CdZn₂STe₂(112̄0) (#156), t_film = 4.2 Å by PBEsol+D3(BJ) => VBM depth below vacuum 5.68 eV
ordered SnSe₁.₅Te₀.₅ (#6), two-dimensional structure, 1 layer thick by HSE06+D3 (remark: doubtful) => VBM depth below vacuum 5.98 eV
La₂GeI₂, two-dimensional structure by PBEsol => VBM depth below vacuum 4.82 eV
CaNb2O6 (C2/m), (010) surface, 3.8 Å film by HSE12s => VBM depth below vacuum 8.53 eV
Be₂HgZnTe₄(112̄0) (#156), t_film = 10.4 Å by HISS => VBM depth below vacuum 5.72 eV
CaHOF(100) (#31), t_film = 8.8 Å by HLE16 => VBM depth below vacuum 6.80 eV
silicon (Si) (#12), (110) surface, H-capped slab of thickness 10.8 Å by rVV10 => VBM depth below vacuum 5.44 eV
Ag2ClBr (Fmm2), (110) surface, 8.1 Å film by LDA => VBM depth below vacuum 6.00 eV
La₂Zr₂O₅Te₂(101) (#139), t_film = 12.2 Å by r2SCAN+D3(BJ)-ATM => VBM depth below vacuum 3.36 eV
Sc₂PBi(112̄0) (#194), t_film = 5.7 Å by r²SCAN => VBM depth below vacuum 4.29 eV
Mg₂PbS₃(112̄0) (#164), t_film = 9.5 Å by r²SCAN => VBM depth below vacuum 4.67 eV
BaAg₂SiSe₂Te₂(110) (#42), t_film = 3.6 Å by PBEsol+SOC => VBM depth below vacuum 5.19 eV
copper(II) tetracyanoborate (CuB₂C₈N₈), two-dimensional structure by HSE12 => VBM depth below vacuum 11.09 eV
Fr₂Na₃I₅(010) (#12), t_film = 4.9 Å by HSE06 => VBM depth below vacuum 5.94 eV
RbK₂H₂F(110) (#139), t_film = 8.4 Å by LDA => VBM depth below vacuum 3.57 eV
CsRbPtC₂(112̄0) (#156), t_film = 11.0 Å by HSE06 => VBM depth below vacuum 2.33 eV